DFT results

(12-32)-oriented B<sub>6</sub>TeO<sub>12</sub> surface (R-3, No. 148)
functional: r2SCAN meta-GGA
E<sub>surf</sub>: 0.90 J m-2

(110)-oriented TlAgS surface (Pbca, No. 61)
functional: r2SCAN meta-GGA
E<sub>surf</sub>: 0.26 J m-2

(03-32)-oriented indium tellurate surface (P321, No. 150)
functional: r2SCAN meta-GGA
E<sub>surf</sub>: 1.39 J m-2

SrWO4 (I41/amd), (100) surface
functional: r2SCAN+rVV10
E<sub>surf</sub>: 0.48 J m-2